{"formula": "the reaction CH3CH2CH* → CH3CH2C* + H* on Si-terminated TiSi(210) (axes b < c < a)", "xc": "optB88-vdW//rev-vdW-DF2", "remark": "not checked against measurements", "reaction energy (each species adsorbed separately) [eV]": 0.40}
{"formula": "β-phase Si3N4 (0001) surface functionalized with NH2 at 6.0 groups/nm² and NH at 6.0 groups/nm²", "case": "etch step (*N)2(*NH)TiF + H2O(g) → (*N)2TiF(OH)···*NH2 (H2O adding across the Ti-N back bond (to *NH); Ti in place of the reacting Si atom), 1.50 nm² cell", "xc": "r²SCAN+rVV10", "zero-point correction to the activation barrier (from the adsorbed state) [eV]": -0.07, "zero-point correction to the transition-state energy (relative to the separated reactants) [eV]": 0.02, "zero-point correction to the adsorption energy before reaction [eV]": 0.08, "zero-point correction to the reaction energy (from the separated reactants to the product) [eV]": 0.14}
{"formula": "TS2 for cleavage of the Si–N bond of the SiBN model cluster Si(NH2)3-NHBH2 by H3PO4 in water", "case": "3 further explicit waters, etchant at 1 mol/L, associative path; at this point: H transfer", "xc": "B3LYP-D4/C-PCM", "Si-N distance (bond to the leaving group) [Å]": 1.924, "magnitude of the imaginary frequency [cm-1]": 874}
{"formula": "H2O(ads) → OH(ads) + H(ads) on Mo(110) at a F precoverage of 10.7 nm⁻²", "case": "1.12 nm² cell", "xc": "optB88-vdW//rev-vdW-DF2", "remark": "the same calculation in rev-vdW-DF2 missed its lab check on clean surfaces' barriers; the layer has a lower arrangement that the search missed; the barrier may be too high, as the path starts above the reactants' lowest state", "activation barrier from the adsorbed reactant [eV]": 0.98, "reverse activation barrier from the separately adsorbed products [eV]": 1.88, "energy of the transition state less that on the clean surface, both relative to the gas [eV]": 0.26}
{"formula": "HfF4(100)", "case": "reaction HfI2* + F* + HI(g) → HfI3* + HF(g) at a top Hf atom (originally bonded to 6 F), 1.52 nm² cell", "xc": "ωB97M-V//r²SCAN+rVV10", "remark": "not checked against measurements; a state may be metastable", "reaction energy of the ligand's uptake [eV]": 0.95}
{"formula": "one He atom on free-standing monolayer 1H-MoS2 with one Mo vacancy", "xc": "HSE06-D3(BJ) on r²SCAN+rVV10 geometries", "remark": "r2SCAN+rVV10 missed its lab check on the few such cases measured", "adsorption energy (in its physisorption well, negative if bound) [eV]": -0.030, "energy relative to the free gas (in its well within the opening) [eV]": 0.60}
{"formula": "gas-phase reaction Ti(iBu)Cl3 → TiHCl3 + Me2C=CH2", "xc": "transition-state theory on r²SCAN-D4//PBE0-D3(BJ)", "remark": "not checked against measurements; the saddle lies below the separated products", "log10 of the high-pressure rate constant in s⁻¹ (200 °C)": 0.3, "log10 of the high-pressure rate constant in s⁻¹ (300 °C)": 2.5, "log10 of the high-pressure rate constant in s⁻¹ (400 °C)": 4.1}
{"formula": "bare NiSi(010), in the setting Pnma, whose b is the shortest axis", "case": "reaction aniline → NHPh* + H* (by N-H scission), 1.13 nm² cell, gas at 10 Pa", "xc": "transition-state theory on optB88-vdW//r²SCAN+rVV10", "remark": "r2SCAN+rVV10 missed its lab check on sticking probabilities; the slab has a lower form", "Arrhenius activation energy of the reaction from the adsorbed state (250 °C) [eV]": 0.75, "log10 of the rate constant of the reaction from the adsorbed state in s⁻¹ (250 °C)": 5.8, "log10 of the reverse rate constant in s⁻¹ (250 °C)": 12.1, "log10 of the reaction probability per collision (250 °C)": 0.0}